formula, symmetry, method, result
Li2Cr2O7·2H2O, Cc, r2SCAN shifted to the HSE06 gap, n(0) 1.83; ε∞ 3.33; refractive index n (λ = 589 nm) 1.89; Δn (long-wavelength limit) 0.092; birefringence at 589 nm 0.099; Abbe coefficient 18
SbP2O7, P21/c, r2SCAN shifted to the HSE06 gap, n(0) 1.70; ε∞ 2.90; refractive index n (λ = 589 nm) 1.73; Δn (long-wavelength limit) 0.021; birefringence at 589 nm 0.024; Abbe coefficient 44
trigonal Rb2Sn2BiSb, P3m1, r2SCAN+rVV10 shifted to the HSE06 gap, n(0) 3.48; ε∞ 12.1; refractive index n (λ = 589 nm) 3.91; Δn (long-wavelength limit) 0.455; birefringence at 589 nm 1.416; direct-transition absorption onset at α = 1 × 10⁴ cm⁻¹ 0.44 eV
vacancy-ordered double perovskite potassium hexachlorotitanate, -, r2SCAN+rVV10 shifted to the HSE06 gap, n(0) 1.90; ε∞ 3.60; refractive index n (λ = 589 nm) 1.99; Abbe coefficient 13; direct-transition absorption onset at α = 1 × 10⁴ cm⁻¹ 3.51 eV; computed energy difference ΔE (absorption onset minus band gap) 0.13 eV
monoclinic MnH2Cl6, C2/c, r2SCAN+U+rVV10 shifted to the HSE06 gap, n(0) 2.05; ε∞ 4.20; refractive index n (λ = 589 nm) 2.46; Δn (long-wavelength limit) 0.202; birefringence at 589 nm 0.435; direct-transition absorption onset at α = 1 × 10⁴ cm⁻¹ 1.92 eV
BaSrBiAt, R3m, r2SCAN+rVV10 shifted to the HSE06 gap, n(0) 2.67; ε∞ 7.12; refractive index n (λ = 589 nm) 3.14; Δn (long-wavelength limit) 0.036; birefringence at 589 nm 0.066; direct-transition absorption onset at α = 1 × 10⁴ cm⁻¹ 1.49 eV
monoclinic silver bismuth sulfide (AgBiS2), C2/c, r2SCAN shifted to the HSE06 gap + spin-orbit coupling, n(0) 3.37; ε∞ 11.3; refractive index n (λ = 589 nm) 4.45; Δn (long-wavelength limit) 0.309; birefringence at 589 nm 0.594; direct-transition absorption onset at α = 1 × 10⁴ cm⁻¹ 1.56 eV
monoclinic Ba2Ni(BO3)2, C2/m, r2SCAN+U shifted to the HSE06 gap, n(0) 1.82; ε∞ 3.32; refractive index n (λ = 589 nm) 1.84; Δn (long-wavelength limit) 0.091; birefringence at 589 nm 0.098; Abbe coefficient 55
monoclinic KV2SbO8, C2/m, r2SCAN shifted to the HSE06 gap, n(0) 1.84; ε∞ 3.40; refractive index n (λ = 589 nm) 1.89; Δn (long-wavelength limit) 0.113; birefringence at 589 nm 0.119; Abbe coefficient 27
Cs2(NH3)H2, Cm, r2SCAN shifted to the HSE06 gap, n(0) 1.63; ε∞ 2.65; refractive index n (λ = 589 nm) 1.67; Δn (long-wavelength limit) 0.017; birefringence at 589 nm 0.017; Abbe coefficient 19
rhombohedral MgIn2SnBr6, R3, r2SCAN+rVV10 shifted to the HSE06 gap, n(0) 2.19; ε∞ 4.82; refractive index n (λ = 589 nm) 2.32; Δn (long-wavelength limit) 0.062; birefringence at 589 nm 0.070; Abbe coefficient 12
tetragonal Rb3Mn2I2Cl5, I4/mmm, r2SCAN+U+rVV10 shifted to the HSE06 gap, n(0) 1.80; ε∞ 3.25; refractive index n (λ = 589 nm) 1.84; Δn (long-wavelength limit) 0.037; birefringence at 589 nm 0.044; Abbe coefficient 31